Calculated properties

CdHg$_3$TeSe$_3$ (Cm, monoclinic) by PET-OMat-S (machine-learned potential) (remark: without LO-TO splitting) => highest Γ-point phonon frequency 165 cm⁻¹
Cd3Sn2Te5 (C2/m) by DFT-LDA (remark: without LO-TO splitting) => highest Γ-point phonon frequency 126 cm⁻¹
Sr$_2$SeI$_2$ (P$\bar{3}$m1, trigonal) by PET-OMAD-S+D3(BJ) (machine-learned potential) (remark: without LO-TO splitting) => highest Γ-point phonon frequency 172 cm⁻¹
CoB (P$\bar{6}$m2, hexagonal), at the lattice parameters of RuB by optB88-vdW (remark: without LO-TO splitting) => highest Γ-point phonon frequency 332 cm⁻¹
YHBrI (P6$_3$mc, hexagonal) by rev-vdW-DF2 (remark: without LO-TO splitting) => highest Γ-point phonon frequency 1010 cm⁻¹
ordered Sc$_{0.5}$Al$_{0.5}$N (P3m1, trigonal), at p = 5 GPa by DFT (PBEsol) (remark: without LO-TO splitting) => highest Γ-point phonon frequency 675 cm⁻¹
Sn$_5$Ge$_4$Si$_3$ (P3m1, trigonal) by DFT (PBEsol) (remark: without LO-TO splitting) => highest Γ-point phonon frequency 357 cm⁻¹
GeFBr (Pmn2$_1$, orthorhombic) by r2SCAN+rVV10 (remark: without LO-TO splitting) => highest Γ-point phonon frequency 500 cm⁻¹